Simulation summary

Compound	Space group	System	Theory	Remark	Result	experiment
trigonal WMoSTe3	P3m1	-	PBE0	-	computed minimum direct band gap 1.775 eV	-
aluminum nitride AlN	-	+1% biaxial strain in the (0001) plane	GW (G0W0@LDA)	-	computed VBM–CBM gap 5.43 eV	unstrained AlN (2H, P63mc): band gap = 6.2 eV (300 K)
ZrSi5N8	Pm	-	DFT-PBEsol	-	electron effective mass 1.08 m_e	-
CdInAlO4	R3m	+2.25% shear strain between [11-20] and [0001]	DFT-PBE	doubtful	hole effective mass m_h* harmonically averaged over directions 2.744 m_e	-
tetragonal copper manganese carbide CuMn7C2	P4/mmm	-	DFT-PBE	doubtful	net magnetic moment μ 0.51 μB per atom	-
tetragonal zinc lead selenide ZnPbSe2	P4mm	-	MACE-MPA-0 (machine-learned potential)	-	volume per atom 29.2 Å³/atom	-
rhombohedral Al7P4As3	R3m	R3m order with 29% unlike pairs	PET-OMAD-S (machine-learned potential)	-	ΔE_f -0.50 eV/atom	-
tetragonal iron selenide FeSe	P4/nmm	-1.5% biaxial strain in the (001) plane	SCAN	doubtful	density of states within about 0.2 eV of the Fermi energy 0.771 states/eV per atom; Fermi velocity averaged over the Fermi surface 2.419 10⁵ m/s	-
rhombohedral potassium cobalt tin fluoride K2Co3SnF12	R-3m	-	PBE+U	-	ΔE_f -2.65 eV/atom	-
rhombohedral calcium iron hafnium oxide CaFe2HfO6	R32	at 6 GPa	DFT-r2SCAN	-	density of states within about 0.2 eV of the Fermi energy 0.211 states/eV per atom; spin polarization ratio near the Fermi energy -37.01 %; maximum spin magnetic moment on a single atom 2.750 μB	-
tetragonal yttrium scandium aluminum nitride YScAlN3	I4mm	-	DFT-PBEsol	-	ΔE_f -1.55 eV/atom	-
cubic C	Ia-3	-	LAK	-	computed minimum direct band gap 3.025 eV	C (diamond): smallest direct gap = 7.3 eV (E0' transition)
tetragonal Ni2SSe	P4mm	-	DFT (LDA)	doubtful: it relaxed to a cell whose proportions differ from the given one's by over 8%	elastic constant C44 30.26 GPa; ν_H 0.288	-
NiTiO2Br2	-	freestanding sheet	DFT-PBEsol	-	maximum spin magnetic moment on a single atom 1.404 μB	-
trigonal platinum palladium silicide PtPdSi	P3m1	-	DFT-PBE	-	volume per atom 15.6 Å³/atom	-
tetragonal CoAgAl2 intermetallic	P4/mmm	at 6 GPa	DFT-PBE	-	net magnetic moment μ 0.11 μB per atom	-